DFT results

crystal, case, theory, remark, result
the gas-phase dissociative electron attachment e⁻ + GeH3(SH) → GeH2(SH) + H⁻, -, B2GP-PLYP-D3(BJ)//ωB97X-D3(BJ), not checked against measurements, thermochemical reaction threshold ΔE(0 K) 2.86 eV
oxygen-deficient B-doped rutile TiO₂ (2 Ti-site B and 1 O vacancy in 8 f.u.), "lowest-energy config. found, stress σ = 0, s.g. P1", DFT-PBEsol, not checked against measurements; the rutile cell is probably only metastable, "minimum Γ-point optical phonon wavenumber (23-atom cell, without LO/TO splitting) 111 cm⁻¹; maximum zone-center optical frequency ω_max for the 23-atom cell excluding LO-TO splitting 1271 cm⁻¹"
the reaction Ti(CH3CH(CH3)O)4* + H* → Ti(CH3CH(CH3)O)3* + CH3CH(CH3)OH* on Al-terminated γ-TiAl(110), -, optB88-vdW//rev-vdW-DF2, the same calculation in rev-vdW-DF2 missed its lab check, ΔE‡ from the separately adsorbed reactants 2.23 eV
freestanding (100)-oriented nonpolar Pbcn HfO₂ thin film with a thickness of 5 cation layers, "hkl relative to a 4.9 Å × 5.7 Å × 5.2 Å cell, unpassivated", HSE06 on r²SCAN+rVV10 geometries, not checked against measurements, surface energy (mean of both faces) 1.94 J/m^2; E_rel (reference: bulk monoclinic P21/c) 785.2 meV per cation; bulk energy of the parent phase with respect to monoclinic P21/c bulk 65.5 meV per cation; vacuum-level difference ΔE_vac between the two sides (absolute value) 0.00 eV
bare Co(0001), "F atom (in F4S; bonded to S, and to Co of the surface) of reacted SF6 (split into F4S (on Co) and 2 × F (on Co)), coverage 1.19 per nm²", PBEsol ΔSCF on r²SCAN+rVV10 geometries, "its lab check passed, but had no case like this; other products may be lower", "binding energy of the F 1s photoemission line (zero at the Fermi level, calibrated using one measured line) 684.54 eV"
2×1 reconstruction of the clean Si(001) surface, "reaction AsH2C(CH3)3(g) → AsHC(CH3)3* + H* (dissociative adsorption; AsHC(CH3)3 goes to the Si atom and H to the Ge atom) at neighbouring atoms of two dimers in one row (bare Si and bare Ge), 2.36 nm² simulation cell", r²SCAN+rVV10, not checked against measurements, precursor-state adsorption energy before reaction (negative = bound) -1.47 eV
isolated neutral Al–Y atom pair, "lowest state identified, atoms colliding head-on, vs. initial relative kinetic energy", scalar-relativistic CCSD(T), not checked against measurements, minimum internuclear distance at a collision energy of 1 eV 2.148 angstrom; minimum internuclear distance at a collision energy of 3 eV 1.936 angstrom; minimum internuclear distance at a collision energy of 10 eV 1.616 angstrom; minimum internuclear distance at a collision energy of 30 eV 1.329 angstrom; minimum internuclear distance at a collision energy of 100 eV 1.021 angstrom; minimum internuclear distance at a collision energy of 300 eV 0.735 angstrom
single silver adatom on a bare AlN(101̄0) surface, -, transition-state theory on rev-vdW-DF2 with r²SCAN+rVV10's prefactor, the same calculation in r2SCAN+rVV10 missed its lab check on barriers, jump rate per path along the easiest diffusion direction at 25 °C 2e+08 s⁻¹; jump rate per path along the easiest diffusion direction at 100 °C 1.3e+09 s⁻¹; jump rate per path along the easiest diffusion direction at 250 °C 1.1e+10 s⁻¹; jump rate per path along the easiest diffusion direction at 400 °C 3.4e+10 s⁻¹
Rh(CH₂CHCH₂)(CO)* dissociation into Rh(CH₂CHCH₂)* and CO* on Rh(111), -, rev-vdW-DF2, this method puts whole depositions too far uphill, "energy change of the surface reaction, each species adsorbed on its own 0.08 eV"
the gas-phase dissociative electron attachment e⁻ + SiH3(OCH2CF3) → SiH2(OCH2CF3)⁻ + H, -, r²SCAN-D4//ωB97X-D3(BJ), not checked against measurements, thermochemical reaction threshold ΔE(0 K) 2.11 eV
Ga-Zn-O in the amorphous phase (Ga:Zn at. ratio 1:1), "Zn atom (neighbours O at 1.95, 2.00, 2.07 and 2.14 Å; nearest metal Ga at 2.98 Å; 4.01 Å from the defect) at an O vacancy (charge +1; the missing O was bonded to 2 Ga and 1 Zn; nearest metals Ga at 1.5 Å, Ga at 2.0 Å, Zn at 2.1 Å, Ga at 3.3 Å and Ga at 3.4 Å)", HSE06 on r²SCAN geometries, a learned potential made the glass; this form is never the stable one in HSE06, s-channel spin population in the atom's projector augmented-wave sphere 0.002 electrons; l = 1 projected spin population in the atom's PAW augmentation sphere 0.002 electrons; d spin density integrated over the atom's PAW sphere 0.001 electrons
a free-standing (110) film of 7 cation layers cut from tetragonal (P42/nmc) ZrO2, "indexed on a 3.6 × 3.6 × 5.2 Å cell, bare", r²SCAN+rVV10, not checked against measurements; it may have no barrier to the lower form; only metastable, "ECN of cation layer 1 from each surface, averaged over the two sides 4.8; ECN of cation layer 2 from each surface, averaged over the two sides 6.3; ECN of cation layer 3 from each surface, averaged over the two sides 6.6; ECN of cation layer 4 from each surface, averaged over the two sides 6.6"
"Si(100)-(2×1), with one F on each dimer atom", "etch step F2(g) → F (on a further Si and a further Si) + F (on the site's neighbour Si), with the surface's Si-Si parted (the first reaction of F2 near the C-Si back bond of (*Si)2(*SiF)CF; C in place of the reacting Si atom), 1.18 nm² cell", transition-state theory on r²SCAN+rVV10, this method missed its lab check on barriers; another bond may react more easily, log10 of the forward rate per vacant site (s⁻¹) from the gas at a reactant partial pressure of 1 Torr and 25 °C 4.5; log10 of the forward rate per vacant site (s⁻¹) from the gas at a reactant partial pressure of 1 Torr and 250 °C 4.0; log10 of the forward rate per vacant site (s⁻¹) from the gas at a reactant partial pressure of 1 Torr and 600 °C 3.8
"TiN(111) covered by 2/3 ML O + 1/3 ML OH, both on the N sites that continue the bulk lattice", "Ru atom (bonded to 4 O) of intact adsorbed RuO4, adsorption density 1.08 nm⁻²", r²SCAN ΔSCF on r²SCAN+rVV10 geometries, "not checked against measurements; an idealized termination; partly dissociated, with a bond stretched by over 18%; a bond of the surface opens; less sure for a transition metal in a compound", "EB(Ru 3d5/2) + Φ(adsorbate-free surface) − EB(Ru 3d5/2 of Ru bonded to 4 O in gas-phase RuO₄) -10.35 eV; ruthenium 3d5/2 chemical shift (initial-state part, relative to ruthenium bonded to 4 O in RuO₄ vapour, after adding the work function of the surface without adsorbates) -6.43 eV; screening contribution to the Ru 3d5/2 binding energy shift with respect to Ru bound to 4 O in gaseous RuO₄, with the work function of the adsorbate-free surface added -3.92 eV"
boron-doped Si₃Ge (P-4m2) containing 7.5×10²⁰ cm⁻³ of substitutional B_Ge (6.25% of that sublattice), "ordered alloy, periodically repeated neutral dopants, lattice constants fixed at the undoped r2SCAN values, no SOC", DFT-r2SCAN, the same calculation in HSE06 missed its lab check, optical m* for p-type carriers 0.347 m0; unscreened plasma frequency 1.73 eV
non-crystalline Ga₂O₃, "O atom (neighbours Ga at 1.85 Å (which has 3 O), Ga at 1.89 Å (5 O), Ga at 1.99 Å (5 O); 5.03 Å from the defect) at an O vacancy holding two H (charge +1; as one H on metal and a hydroxyl; the missing O was bonded to 3 Ga; nearest metals Ga at 2.0 Å, Ga at 2.2 Å, Ga at 2.6 Å, Ga at 2.7 Å and Ga at 2.9 Å)", LAK on r²SCAN geometries, not checked against measurements; a learned potential made the glass; this form is never the stable one in HSE06, oxygen-17 isotropic hyperfine coupling (HFC) -67.2 MHz; ¹⁷O hyperfine principal value (smallest in magnitude) -57.2 MHz; oxygen-17 principal hyperfine parameter A of intermediate magnitude -57.9 MHz; ¹⁷O HFC tensor principal value of greatest magnitude -86.5 MHz
hydrogenated a-SiC containing 42 atom % H (Si₄₀C₄₄H₆₀ supercell), "reaction Si-CH3 + H2 → Si-H + CH4 of one molecule with one Si-CH3 bond, at one typical 1.88 Å bond of the attacked SiC4 unit, leaving-group C attached to 3 H and 1 Si, its other bonds at 109°, 112° and 113° to this one", PBE0-D3(BJ) on r²SCAN+rVV10 geometries, the same calculation in r2SCAN+rVV10 missed its lab check on reaction energies; the glass is a bond-switching model, "final-state energy relative to the free reactant molecule and pristine glass (by-product in the gas phase, negative if exoergic) -0.12 eV"
4H-silicon carbide, "F interstitial next to the O interstitial, 4H host, defect of charge +1 at the C site having 4 Si atoms between 1.88 and 1.90 Å away", DFT-r2SCAN, -, QTAIM charge of a single Si atom 3.0 Å away from the defect centre 2.72 e; QTAIM charge of a single Si atom 3.1 Å away from the defect centre 2.71 e; q_Bader(C) averaged over 2 atoms 3.1 Å from the defect center -2.71 e; q_Bader(C) averaged over 2 atoms 3.5 Å from the defect center -2.74 e; QTAIM charge of a single C atom 3.8 Å away from the defect centre -2.70 e; QTAIM charge of a single Si atom 5.5 Å away from the defect centre 2.70 e
a regular Si-N bond near the interface of Si2N2O on Si(001), "2.2 Å into the amorphous Si2N2O from interface 1, total charge 0, reaction: Si-N + HF → Si-F + H-N", HSE06 + transition-state theory with a kT/h prefactor, "one path at one site in one model; the bonds that change differ from those named; may include a change elsewhere in the stack; more than one step, with one saddle converged; not checked against measurements", "log10 of the ZPE-corrected forward rate constant in s⁻¹ at 125 °C 5.8; log10 of the ZPE-corrected forward rate constant in s⁻¹ at 400 °C 8.9; log10 k_−1 (k_−1 in s⁻¹, reverse step, ZPE-corrected) at 125 °C -17.5; log10 k_−1 (k_−1 in s⁻¹, reverse step, ZPE-corrected) at 400 °C -4.9"
"freestanding Hf₀.₅Zr₀.₅O₂ membrane with (011) faces and 8 cation layers, derived from the monoclinic P21/c polymorph", "alternating Hf and Zr planes, 1 O per surface per 38 Å² cell replaced by 2 F each", r²SCAN+rVV10, not checked against measurements, mean bond length of F bound to 1 cation (at the face with the higher vacuum level) 1.91 Å; mean Bader charge of F bound to 1 cation (at the face with the higher vacuum level) -0.69 e; average bond length d_avg of F coordinated to 2 metal atoms at the surface with higher E_vac 2.15 angstrom; average Bader charge of F bonded to 2 cations at the surface with the higher vacuum level -0.76 e; average bond length d_avg of O coordinated to 3 metal atoms at the surface with higher E_vac 2.11 angstrom; average Bader charge of O bonded to 3 cations at the surface with the higher vacuum level -1.31 e
bare amorphous InGaZnO4, "C atom (bonded to 2 F, and to O and Ga of the surface) of intact adsorbed CF2, coverage 0.86 per nm²", PBEsol ΔSCF on r²SCAN+rVV10 geometries, "not checked against measurements; one small patch, and a learned potential made the glass; at best metastable, as a reacted form is lower; a bond of the surface opens", "C 1s XPS peak shift in binding energy, referenced to C with 2 bonded F neighbours in CF₂ vapour -3.22 eV"
NH₂* on Al/Ir-terminated IrAl(110), periodic surface cell of 1.02 square nanometres, RPBE//rev-vdW-DF2, not checked against measurements; lies above a mixture of thinner and denser layers in rev-vdW-DF2, mean energy of formation per adsorbate from NH₃(g) and H₂(g) at 9.8 per nm² 0.34 eV
HCHO adsorbate on a clean NiAl(110) substrate, "adsorbed without dissociation, 1.08/nm²", vdW-DF2, the same calculation in r2SCAN+rVV10 missed its lab check, binding energy to the surface (negative if bound) -0.89 eV
the gas-phase dissociative ionization e⁻ + SiCl2(thf) → SiCl2 + THF⁺ + 2 e⁻, thf: tetrahydrofuran, ωB97M-V//ωB97X-D3(BJ), not checked against measurements, thermochemical reaction threshold ΔE(0 K) 10.03 eV